Task: estimate the r²SCAN result for chlorine incorporated on the bromine sublattice in tetragonal Rb₂PtBr₂I₄ (I4/mmm) (1/8 substitution).
Answer: energy of substitution -0.20 eV

Task: estimate the rVV10 result for Cd substituting for Tl in BaTl2S2 (R-3m) (1 in 14).
Answer: energy of substitution 0.72 eV

Q: What does HSE give for platinum incorporated on the iron sublattice in tetragonal Nb₂FeB₂ (P4/mbm) (1/6 substitution) (remark: doubtful)?
A: The energy of substitution is -0.18 eV.

Task: estimate the r²SCAN result for copper incorporated on the zinc sublattice in ZrCuSiAs-type LaZnAsO (P4/nmm) (1/8 substitution).
Answer: energy of substitution 0.60 eV

Q: What does SevenNet-0 (machine-learned potential) give for tellurium incorporated on the antimony sublattice (site 1 of 3) in monoclinic Al₈P₂As₃Sb₃ (Cm) (1/12 substitution)?
A: The energy of substitution is -0.30 eV.

Q: What does HSE give for selenium incorporated on the oxygen sublattice in rhombohedral Sr₄IrO₆ (R-3c) (1/24 substitution) (remark: doubtful: it includes the strain energy of another functional's geometry)?
A: The energy of substitution is 2.95 eV.

Task: estimate the TM result for I substituting for S (site 3 of 3) in MgCd3S3Se (Pm) (1 in 12) (remark: doubtful: it includes the strain energy of another functional's geometry).
Answer: energy of substitution 1.47 eV

Q: What does SevenNet-l3i5 (machine-learned potential) give for aluminum incorporated on the cobalt sublattice (site 1 of 2) in tetragonal Co₃NiSi₈ (P4/mmm) (1/12 substitution)?
A: The energy of substitution is 2.58 eV.

Task: estimate the SevenNet-0 (machine-learned potential) result for Au substituting for Rh in NbRhSi (Pnma) (1 in 8).
Answer: energy of substitution 1.68 eV

Q: What does MACE-MPA-0 (machine-learned potential) give for manganese incorporated on the bismuth sublattice in monoclinic Au₆Sn₂Bi (C2/c) (1/4 substitution)?
A: The energy of substitution is 0.19 eV.

Q: What does PET-OMat-S (machine-learned potential) give for silicon incorporated on the gallium sublattice (site 3 of 3) in orthorhombic Y₂PdCu₃Ga₄ (C222) (1/12 substitution)?
A: The energy of substitution is -0.47 eV.

Task: estimate the r²SCAN result for phosphorus incorporated on the arsenic sublattice (4-fold site) in rhombohedral KCd₂Zn₂As₃ (R-3m) (1/12 substitution).
Answer: energy of substitution 0.04 eV

Task: estimate the GGA-PBEsol result for tin incorporated on the aluminum sublattice in antiperovskite Sm₃AlC (1/8 substitution).
Answer: energy of substitution -1.69 eV

Task: estimate the HSE result for rubidium incorporated on the potassium sublattice in tetragonal KCuO (I4/mmm) (1/12 substitution) (remark: doubtful: it includes the strain energy of another functional's geometry).
Answer: energy of substitution 0.13 eV

Task: estimate the r²SCAN result for iodine incorporated on the sulfur sublattice in orthorhombic InS (Pnnm) (1/16 substitution).
Answer: energy of substitution 1.42 eV

Task: estimate the GGA-PBEsol result for iodine incorporated on the tellurium sublattice (site 2 of 3) in orthorhombic ordered Hg₀.₆Zn₀.₄Te (F222) (1/15 substitution).
Answer: energy of substitution 0.28 eV

Task: estimate the r²SCAN result for Sb substituting for Ge (site 2 of 5) in Sn2Ge5 (P-1) (1 in 20) (remark: doubtful).
Answer: energy of substitution 0.55 eV

Task: estimate the PET-OMAD-S (machine-learned potential) result for phosphorus incorporated on the sulfur sublattice in hexagonal TiS (P-6m2) (1/27 substitution).
Answer: energy of substitution 0.77 eV

Q: What does DFT-LDA give for sulfur incorporated on the oxygen sublattice (site 1 of 4) in orthorhombic CsB₂TaO₆ (Pmn2₁) (1/24 substitution) (remark: doubtful: it includes the strain energy of another functional's geometry)?
A: The energy of substitution is 4.09 eV.

Task: estimate the MACE-MPA-0 (machine-learned potential) result for In substituting for Si in HfGe2Si3N8 (R-3m) (1 in 6).
Answer: energy of substitution 4.35 eV

Q: What does r2SCAN+D3(BJ) give for Sb substituting for As in Al3BP3As (Pmm2) (1 in 4)?
A: The energy of substitution is 1.47 eV.

Q: What does r2SCAN+D3(BJ) give for Pd substituting for Mg in Mg3N2 (Ia-3) (1 in 24)?
A: The energy of substitution is 4.14 eV.

Q: What does r²SCAN give for lead incorporated on the molybdenum sublattice (14-fold site) in orthorhombic Mo₄Cr₃ (Cmmm) (1/16 substitution)?
A: The energy of substitution is 1.99 eV.

Q: What does optPBE-vdW give for cadmium incorporated on the zinc sublattice (14-fold site) in tetragonal NbCu₂Zn₃ (P4/mmm) (1/12 substitution) (remark: doubtful: it includes the strain energy of another functional's geometry)?
A: The energy of substitution is 0.44 eV.

Task: estimate the vdW-DF2 result for nickel incorporated on the sulfur sublattice in rhombohedral GaS (R-3m) (1/14 substitution).
Answer: energy of substitution 2.54 eV

Q: What does PET-OMAD-S (machine-learned potential) give for germanium incorporated on the aluminum sublattice in tetragonal MgSc₂Ru₄Al (P4/mmm) (1/4 substitution)?
A: The energy of substitution is -0.08 eV.

Q: What does GGA-PBEsol give for cadmium incorporated on the silver sublattice in chalcopyrite AgGaSe₂ (I-42d) (1/8 substitution)?
A: The energy of substitution is 0.17 eV.

Task: estimate the rev-vdW-DF2 result for sulfur incorporated on the tellurium sublattice in orthorhombic Cd₂HgSe₂Te (Imm2) (1/5 substitution) (remark: doubtful: it includes the strain energy of another functional's geometry).
Answer: energy of substitution -0.52 eV

Task: estimate the r²SCAN result for tellurium incorporated on the sulfur sublattice in stannite-type Cu₂ZnSiS₄ (1/16 substitution).
Answer: energy of substitution 1.47 eV

Task: estimate the r²SCAN result for nitrogen incorporated on the carbon sublattice (site 6 of 8) in monoclinic W₃Si₅C₈ (Pm) (1/16 substitution) (remark: doubtful: the cells may differ in a second way, such as a distortion that only some of them made, so their differences needn't come from the stated change).
Answer: energy of substitution -1.03 eV

Task: estimate the GGA-PBEsol result for arsenic incorporated on the tellurium sublattice (site 1 of 2) in monoclinic Y₄SiGeTe₂ (P2/m) (1/8 substitution).
Answer: energy of substitution 0.58 eV

Task: estimate the r²SCAN result for Sc substituting for Nb in Ta2NbSi2 (P4/mbm) (1 in 6).
Answer: energy of substitution -0.26 eV